First-principles data

When Ca on Ga's site next to Zn on Ga's site in wurtzite GaN (P63mc) (charge -1, spin 1/2, about Cs symmetry, nucleus: Ga with 4 N at 1.91 to 1.96 Å, 3.42 Å from the atom with the most spin, mean of 2 alike) is calculated with r2SCAN on HSE06 geometries, the ⁶⁹Ga quadrupole coupling constant is -11.2 MHz and the Voronoi spin population of the atom is -0.002 electrons.